Simulation summary

At the rev-vdW-DF2 level, an ordered monolayer of the phosphonic acid C4H11O3P (R-PO(OH)2 → RPO3H* + ½ H2, R = butyl) on bare Cu(111) surface (5.21 molecules per square nanometre, with 2 in the computational cell) (remark: not checked against measurements) shows a grafting energy per molecule from the vapour onto the ungrafted surface (favourable when negative) of -1.55 eV, a monolayer formation energy per unit area from the uncoated surface and the gas (negative if favourable) of -8.1 eV/nm² and a work function Φ of the uncoated substrate of 5.07 eV.